{"formula": "product complex for the gas-phase ligand-exchange reaction InCl3 + Ga(CH3)3 → In(CH3)Cl2 + Ga(CH3)2Cl", "case": "singlet", "xc": "ωB97X-D3(BJ)", "In-Cl distance (bond that the reaction breaks) [Å]": 2.50, "In-Cl Mayer bond order (bond that the reaction breaks)": 0.53, "Ga-C distance (bond that the reaction breaks) [Å]": 4.45, "Ga-C Mayer bond order (bond that the reaction breaks)": 0.00, "In-C distance (bond that the reaction forms) [Å]": 2.12, "In-C Mayer bond order (bond that the reaction forms)": 1.09}
{"formula": "reactant complex (RC) for InCl3 + (CH3)2NNH2 → In(CH3N(CH3)NH)Cl2 + HCl (protolysis, gas phase)", "case": "singlet", "xc": "ωB97X-D3(BJ)", "In-Cl distance (bond that the reaction breaks) [Å]": 2.33, "In-Cl Mayer bond order (bond that the reaction breaks)": 0.95, "H-N distance (bond that the reaction breaks) [Å]": 1.02, "H-N Mayer bond order (bond that the reaction breaks)": 0.96, "In-N distance (bond that the reaction forms) [Å]": 2.24, "In-N Mayer bond order (bond that the reaction forms)": 0.47}
{"formula": "the gas-phase ligand exchange In(CH3)3 + SiCl(CH3)3 → In(CH3)2Cl + Si(CH3)4", "xc": "ωB97X-D3(BJ)", "In-Cl distance (new bond in the first product) [Å]": 2.36, "In-Cl Mayer bond order (new bond in the first product)": 0.92, "Hirshfeld charge on the In in the first product [e]": 0.62, "Si-C distance (new bond in the second product) [Å]": 1.88, "Si-C Mayer bond order (new bond in the second product)": 1.12, "Hirshfeld charge on the Si in the second product [e]": 0.39}